Simulation summary

## Hf2MoRu [P4/mmm]
r2SCAN results
a-axis lattice constant: 3.249 Å
unit-cell edge length c: 6.625 Å

## MnFe3Al4 [P4/mmm], Co substitutional on Fe (Co_{Fe}) (site 2 of 2), substitution level 1/12
r2SCAN results
remark: doubtful: the cells may be in different spin or electronic states, so their differences needn't come from the stated change
a-axis lattice constant: 2.861 Å
unit-cell edge length c: 12.21 Å
⟨dNN⟩ (dopant site, 8-fold coordination): 2.457 Å
atomic volume change ΔΩ/Ω0: 1.779 %

## Mg2NiAu4 [I4/mmm], Fe substitutional on Ni (Fe_{Ni}), substitution level 1/4
PBEsol results
a-axis lattice constant: 5.510 Å
unit-cell edge length c: 7.893 Å
⟨dNN⟩ (dopant site, 12-fold coordination): 2.781 Å
atomic volume change ΔΩ/Ω0: 0.530 %

## TiNi2ZnAl4 [I4/mmm], Ta substitutional on Ti (Ta_{Ti}), substitution level 1/4
r2SCAN results
a-axis lattice constant: 3.917 Å
unit-cell edge length c: 14.11 Å
⟨dNN⟩ (dopant site, 12-fold coordination): 2.795 Å
atomic volume change ΔΩ/Ω0: 0.007 %

## L12 VRh3, Cu substitutional on vanadium (Cu_{V}), substitution level 1/8
r2SCAN results
a-axis lattice constant: 3.772 Å
⟨dNN⟩ (dopant site, 12-fold coordination): 2.691 Å
atomic volume change ΔΩ/Ω0: -0.116 %

## InGaBAs3 [P1], Fe substitutional on Ga (Fe_{Ga}) (site 2 of 2), substitution level 1/4
r2SCAN results
a-axis lattice constant: 3.817 Å
b: 6.778 Å
unit-cell edge length c: 10.35 Å
⟨dNN⟩ (dopant site, 4-fold coordination): 2.386 Å
atomic volume change ΔΩ/Ω0: -1.585 %

## Fe4GaGe3 [R3]
PBEsol results
a-axis lattice constant: 6.483 Å
unit-cell edge length c: 8.065 Å

## L12 FePd3, Al substitutional on Fe (Al_{Fe}), substitution level 1/8
r2SCAN results
a-axis lattice constant: 3.861 Å
⟨dNN⟩ (dopant site, 12-fold coordination): 2.736 Å
atomic volume change ΔΩ/Ω0: 0.062 %

## LuPdSn [P31m]
r2SCAN results
a-axis lattice constant: 7.465 Å
unit-cell edge length c: 3.883 Å

## Ti3B2 [P4/mbm]
r2SCAN results
a-axis lattice constant: 6.035 Å
unit-cell edge length c: 3.223 Å

## full-Heusler TiRu2Si
r2SCAN results
a-axis lattice constant: 5.960 Å
density ρ: 8.725 g cm⁻³
nearest-neighbor distance averaged over all atoms: 2.581 Å
average distance from Ru to its 8 nearest neighbors: 2.581 Å
measured: a = 5.96 Å (L2_1, powder, XRD Rietveld refinement)

## TiAu4 [C2/m]
r2SCAN results
a-axis lattice constant: 9.226 Å
b: 3.980 Å
unit-cell edge length c: 6.525 Å

## Y8GeP3Te4 [R-3m]
r2SCAN results
a-axis lattice constant: 8.315 Å
unit-cell edge length c: 21.14 Å

## Ag3AuSe2 [R32], Pb substitutional on Ag (Pb_{Ag}), substitution level 1/12
r2SCAN results
a-axis lattice constant: 7.517 Å
unit-cell edge length c: 8.640 Å
⟨dNN⟩ (dopant site, 8-fold coordination): 3.068 Å
atomic volume change ΔΩ/Ω0: 3.969 %

## TiPtS4 [P-3m1], In substitutional on Ti (In_{Ti}), substitution level 1/4
rev-vdW-DF2 results
a-axis lattice constant: 3.554 Å
unit-cell edge length c: 10.35 Å
⟨dNN⟩ (dopant site, 6-fold coordination): 2.595 Å
atomic volume change ΔΩ/Ω0: -0.138 %

## La2Mn5B4 [Fmmm]
r2SCAN results
a-axis lattice constant: 5.358 Å
b: 10.15 Å
unit-cell edge length c: 11.09 Å
density ρ: 6.563 g cm⁻³
nearest-neighbor distance averaged over all atoms: 2.256 Å
average distance from Mn to its 4 nearest neighbors: 2.133 Å